Calculated properties

monoclinic LiAuHg$_4$In$_2$S$_8$ (space group Pm) by hybrid DFT (HSE06) (remark: doubtful: the cell and its end members may not have kept one structure) → mixing enthalpy with respect to Pmn21 LiHg$_2$InS$_4$ and Pmn21 AuHg$_2$InS$_4$ 1.250 meV/atom